DFT results

Crystal, Symmetry, Functional, Remark, Result, experiment
tetragonal Ga2SiS, #122, r²SCAN+rVV10, -, elongation of the equilibrium morphology 1.13; Wulff shape flatness 1; relative area of the most exposed facet family in the Wulff construction 35 %; Wulff-shape surface energy Σγ_hkl A_hkl/ΣA_hkl 0.95 J m⁻²; nanoparticle formation energy (size 5 nm) -0.175 eV per atom; sphericity of the Wulff shape 0.965, -
trigonal Sc3Sb2Se, #164, r2SCAN meta-GGA, -, elongation of the equilibrium morphology 1.01; Wulff shape flatness 1; relative area of the most exposed facet family in the Wulff construction 99 %; Wulff-shape surface energy Σγ_hkl A_hkl/ΣA_hkl 0.53 J m⁻²; nanoparticle formation energy (size 5 nm) -1.228 eV per atom; sphericity of the Wulff shape 0.81, -
tetragonal Ce5Ga2Ge, #140, r2SCAN meta-GGA, -, elongation of the equilibrium morphology 1; Wulff shape flatness 1.11; nanoparticle formation energy (size 5 nm) -0.381 eV per atom, -
tetragonal CdZnSn2As4, #82, r²SCAN+rVV10, -, elongation of the equilibrium morphology 1.05; Wulff shape flatness 1; relative area of the most exposed facet family in the Wulff construction 27 %; Wulff-shape surface energy Σγ_hkl A_hkl/ΣA_hkl 0.76 J m⁻²; nanoparticle formation energy (size 5 nm) -0.052 eV per atom; sphericity of the Wulff shape 0.97, -
tetragonal RbCuF5, #123, r2SCAN meta-GGA, -, elongation of the equilibrium morphology 1.29; Wulff shape flatness 1; relative area of the most exposed facet family in the Wulff construction 29 %; Wulff-shape surface energy Σγ_hkl A_hkl/ΣA_hkl 0.227 J m⁻²; nanoparticle formation energy (size 5 nm) -1.850 eV per atom; sphericity of the Wulff shape 0.95, -
TiMo5, C2/m, r2SCAN meta-GGA, -, elongation of the equilibrium morphology 1.01; Wulff shape flatness 1; Wulff-shape surface energy Σγ_hkl A_hkl/ΣA_hkl 3.013 J m⁻²; nanoparticle formation energy (size 5 nm) 0.252 eV per atom; sphericity of the Wulff shape 0.96, -
tetragonal Hf3Sb, #82, r2SCAN meta-GGA, -, elongation of the equilibrium morphology 1; Wulff shape flatness 1.01; relative area of the most exposed facet family in the Wulff construction 27 %; Wulff-shape surface energy Σγ_hkl A_hkl/ΣA_hkl 1.64 J m⁻²; nanoparticle formation energy (size 5 nm) -0.156 eV per atom; sphericity of the Wulff shape 0.97, -
orthorhombic Li4Ce3Ge4, #71, r²SCAN+rVV10, -, elongation of the equilibrium morphology 1.1; Wulff shape flatness 1.01; relative area of the most exposed facet family in the Wulff construction 28 %; Wulff-shape surface energy Σγ_hkl A_hkl/ΣA_hkl 1.204 J m⁻²; nanoparticle formation energy (size 5 nm) -0.509 eV per atom; sphericity of the Wulff shape 0.95, -
monoclinic ordered Sr0.5Ca0.5O2, #5, r²SCAN+rVV10, -, elongation of the equilibrium morphology 1.01, -
trigonal Ca2Zn6Al, #164, r²SCAN+rVV10, -, elongation of the equilibrium morphology 1.18; Wulff shape flatness 1; relative area of the most exposed facet family in the Wulff construction 37 %; Wulff-shape surface energy Σγ_hkl A_hkl/ΣA_hkl 1.02 J m⁻²; nanoparticle formation energy (size 5 nm) -0.102 eV per atom; sphericity of the Wulff shape 0.95, -
rhombohedral Gd3InO6, #148, r²SCAN+rVV10, -, elongation of the equilibrium morphology 1; Wulff shape flatness 1.05; relative area of the most exposed facet family in the Wulff construction 33 %; Wulff-shape surface energy Σγ_hkl A_hkl/ΣA_hkl 1.45 J m⁻²; nanoparticle formation energy (size 5 nm) -3.128 eV per atom; sphericity of the Wulff shape 0.94, -
tetragonal Cd4MnTe5, #82, r²SCAN+rVV10, -, elongation of the equilibrium morphology 1.03; Wulff shape flatness 1; relative area of the most exposed facet family in the Wulff construction 64 %; Wulff-shape surface energy Σγ_hkl A_hkl/ΣA_hkl 0.40 J m⁻²; nanoparticle formation energy (size 5 nm) -0.407 eV per atom; sphericity of the Wulff shape 0.91, -
CeNiGa2, Cmmm, r2SCAN meta-GGA, -, elongation of the equilibrium morphology 1.15; Wulff shape flatness 1.03; Wulff-shape surface energy Σγ_hkl A_hkl/ΣA_hkl 1.271 J m⁻²; nanoparticle formation energy (size 5 nm) -0.451 eV per atom; sphericity of the Wulff shape 0.93, -
tetragonal Sc5BSe4, #87, r2SCAN meta-GGA, -, elongation of the equilibrium morphology 1; Wulff shape flatness 1.107; relative area of the most exposed facet family in the Wulff construction 38 %; Wulff-shape surface energy Σγ_hkl A_hkl/ΣA_hkl 0.68 J m⁻²; nanoparticle formation energy (size 5 nm) -1.512 eV per atom; sphericity of the Wulff shape 0.85, -
orthorhombic Sc5Hf5Si6, #38, r2SCAN meta-GGA, -, elongation of the equilibrium morphology 1.03; Wulff shape flatness 1.08; Wulff-shape surface energy Σγ_hkl A_hkl/ΣA_hkl 1.78 J m⁻²; nanoparticle formation energy (size 5 nm) -0.497 eV per atom; sphericity of the Wulff shape 0.95, -
orthorhombic AuGeTe, #31, r²SCAN+rVV10, -, elongation of the equilibrium morphology 1.15; Wulff shape flatness 2.967; relative area of the most exposed facet family in the Wulff construction 57 %; Wulff-shape surface energy Σγ_hkl A_hkl/ΣA_hkl 0.40 J m⁻²; nanoparticle formation energy (size 5 nm) 0.084 eV per atom; sphericity of the Wulff shape 0.76, -
tetragonal ThSc2Mg, #123, r2SCAN meta-GGA, -, elongation of the equilibrium morphology 1; Wulff shape flatness 1.16; relative area of the most exposed facet family in the Wulff construction 42 %; Wulff-shape surface energy Σγ_hkl A_hkl/ΣA_hkl 1.15 J m⁻²; nanoparticle formation energy (size 5 nm) 0.215 eV per atom; sphericity of the Wulff shape 0.94, -
hexagonal ZrNiGa, #189, r2SCAN meta-GGA, -, elongation of the equilibrium morphology 1; Wulff shape flatness 1.11; relative area of the most exposed facet family in the Wulff construction 50 %; Wulff-shape surface energy Σγ_hkl A_hkl/ΣA_hkl 1.981 J m⁻²; nanoparticle formation energy (size 5 nm) -0.452 eV per atom; sphericity of the Wulff shape 0.96, -
tetragonal La2O, #123, r2SCAN meta-GGA, -, elongation of the equilibrium morphology 1.11; Wulff shape flatness 1; relative area of the most exposed facet family in the Wulff construction 32 %; Wulff-shape surface energy Σγ_hkl A_hkl/ΣA_hkl 0.78 J m⁻²; nanoparticle formation energy (size 5 nm) -1.863 eV per atom; sphericity of the Wulff shape 0.94, -
orthorhombic ordered Hg0.6Cd0.4, #43, r2SCAN meta-GGA, with most of the surface rearranged, elongation of the equilibrium morphology 1.05; Wulff shape flatness 1.08; relative area of the most exposed facet family in the Wulff construction 41 %; Wulff-shape surface energy Σγ_hkl A_hkl/ΣA_hkl 0.35 J m⁻²; nanoparticle formation energy (size 5 nm) 0.082 eV per atom; sphericity of the Wulff shape 0.94, -
BiSc5Te4, Immm, r2SCAN meta-GGA, -, elongation of the equilibrium morphology 1; Wulff shape flatness 1.007; Wulff-shape surface energy Σγ_hkl A_hkl/ΣA_hkl 0.43 J m⁻²; nanoparticle formation energy (size 5 nm) -1.085 eV per atom, -
Y2Cu3Ga5, Ibam, r2SCAN meta-GGA, -, elongation of the equilibrium morphology 1.04; Wulff shape flatness 1.04; relative area of the most exposed facet family in the Wulff construction 24 %; Wulff-shape surface energy Σγ_hkl A_hkl/ΣA_hkl 1.326 J m⁻²; nanoparticle formation energy (size 5 nm) -0.358 eV per atom; sphericity of the Wulff shape 0.95, -
cubic ordered Cd0.25Zn0.75S, #215, r²SCAN+rVV10, -, elongation of the equilibrium morphology 1; Wulff shape flatness 1; relative area of the most exposed facet family in the Wulff construction 98.1 %; Wulff-shape surface energy Σγ_hkl A_hkl/ΣA_hkl 0.65 J m⁻²; nanoparticle formation energy (size 5 nm) -0.802 eV per atom; sphericity of the Wulff shape 0.91, -
monoclinic Hg2CdSe3, #9, r²SCAN+rVV10, -, elongation of the equilibrium morphology 1.01; Wulff shape flatness 1.018; Wulff-shape surface energy Σγ_hkl A_hkl/ΣA_hkl 0.36 J m⁻²; nanoparticle formation energy (size 5 nm) -0.305 eV per atom; sphericity of the Wulff shape 0.91, -
SC16 GaAs, #205, r²SCAN+rVV10, -, elongation of the equilibrium morphology 1; Wulff shape flatness 1; relative area of the most exposed facet family in the Wulff construction 43 %; Wulff-shape surface energy Σγ_hkl A_hkl/ΣA_hkl 0.787 J m⁻²; nanoparticle formation energy (size 5 nm) -0.162 eV per atom; sphericity of the Wulff shape 0.95, "GaAs (F-43m): surface energy = 0.73 J/m² (single crystal, (110) face, indentation bend fracture)"
Y3ThBi4, Cmmm, r²SCAN+rVV10, -, elongation of the equilibrium morphology 1.04; Wulff shape flatness 1.003; Wulff-shape surface energy Σγ_hkl A_hkl/ΣA_hkl 0.69 J m⁻²; nanoparticle formation energy (size 5 nm) -0.847 eV per atom; sphericity of the Wulff shape 0.81, -
Sc4HfN4, I4/m, r2SCAN meta-GGA, -, elongation of the equilibrium morphology 1; Wulff shape flatness 1.08; relative area of the most exposed facet family in the Wulff construction 63 %; Wulff-shape surface energy Σγ_hkl A_hkl/ΣA_hkl 1.50 J m⁻²; nanoparticle formation energy (size 5 nm) -1.722 eV per atom; sphericity of the Wulff shape 0.83, -
orthorhombic Ge3AsTe4, #44, r²SCAN+rVV10, with most of the surface rearranged, elongation of the equilibrium morphology 1.32; Wulff shape flatness 1.034; Wulff-shape surface energy Σγ_hkl A_hkl/ΣA_hkl 0.31 J m⁻²; nanoparticle formation energy (size 5 nm) 0.095 eV per atom; sphericity of the Wulff shape 0.94, -
ZrTaN2, P4/mmm, r2SCAN meta-GGA, -, elongation of the equilibrium morphology 1.11; Wulff shape flatness 1; relative area of the most exposed facet family in the Wulff construction 59 %; Wulff-shape surface energy Σγ_hkl A_hkl/ΣA_hkl 1.48 J m⁻²; nanoparticle formation energy (size 5 nm) -1.291 eV per atom; sphericity of the Wulff shape 0.86, -
La2NiPt, Amm2, r2SCAN meta-GGA, -, elongation of the equilibrium morphology 1.11; Wulff shape flatness 1.1; relative area of the most exposed facet family in the Wulff construction 39 %; Wulff-shape surface energy Σγ_hkl A_hkl/ΣA_hkl 0.876 J m⁻²; nanoparticle formation energy (size 5 nm) -0.588 eV per atom; sphericity of the Wulff shape 0.92, -
cubic Lu2MnS4, #227, r2SCAN meta-GGA, with most of the surface rearranged, elongation of the equilibrium morphology 1; Wulff shape flatness 1; relative area of the most exposed facet family in the Wulff construction 59 %; Wulff-shape surface energy Σγ_hkl A_hkl/ΣA_hkl 0.743 J m⁻²; nanoparticle formation energy (size 5 nm) -1.846 eV per atom; sphericity of the Wulff shape 0.92, -
Mg2ScO3, Immm, r2SCAN meta-GGA, with most of the surface rearranged, elongation of the equilibrium morphology 1.29; Wulff shape flatness 1.18; relative area of the most exposed facet family in the Wulff construction 36 %; Wulff-shape surface energy Σγ_hkl A_hkl/ΣA_hkl 0.401 J m⁻²; nanoparticle formation energy (size 5 nm) -2.837 eV per atom; sphericity of the Wulff shape 0.87, -